a-InZnO (In:Zn = 5:1), In atom (bonded to 5 O; 3.90 Å from the defect) at an O vacancy holding two H (charge 0; as two H on metals; the missing O was bonded to 2 In and 1 Zn; nearest metals Zn at 2.0 Å, In at 2.2 Å, In at 2.5 Å, Zn at 2.7 Å and In at 3.5 Å) by LAK on r2SCAN geometries (remark: such values missed their lab check, which had only other elements; a learned potential made the glass; includes a lasting rearrangement of the glass) → C_Q(¹¹⁵In) 211 MHz